Simulation summary

## Mn₂SSe₂, 2D sheet, two layers, parallel, Se over S
rVV10 results
vacuum work function: 5.42 eV

## TaSe₂, 2D sheet, two layers, parallel, Se over a deeper Se
r²SCAN+D3(BJ) results
vacuum work function: 4.79 eV

## MnSeTe, sheet, two layers, turned 180°, Se over Se
rVV10 results
remark: doubtful
vacuum work function: 4.65 eV

## Ti2PSe2, sheet, two layers, parallel, Se over Se
DFT-LDA results
remark: doubtful
vacuum work function: 5.58 eV

## NiTe, sheet, two layers, parallel, Te over Ni
r2SCAN meta-GGA results
vacuum work function: 4.73 eV

## NbSeTe, 2D sheet, two layers, parallel, Se over a hollow
r²SCAN+D3(BJ) results
remark: doubtful
vacuum work function: 5.19 eV

## SnZnS2, sheet, two layers, turned 180°, S over S
DFT-LDA results
remark: doubtful
vacuum work function: 3.65 eV

## Ni2SnTe2, sheet
HSE06+D3(BJ) results
vacuum work function: 5.23 eV

## Ni₃GeTe₂, 2D sheet, two layers, turned 180°, Te over Ge
DFT-LDA results
vacuum work function: 4.51 eV

## CoSe, 2D sheet, two layers, parallel, Se over a hollow
HSE06 hybrid DFT results
vacuum work function: 4.53 eV

## FeCl2, sheet, two layers, turned 180°, Cl over Cl
r2SCAN meta-GGA results
vacuum work function: 5.42 eV

## Co₂AsTe₂, 2D sheet, two layers, turned 180°, Te over Te
HSE06+D3(BJ) results
remark: doubtful
vacuum work function: 5.02 eV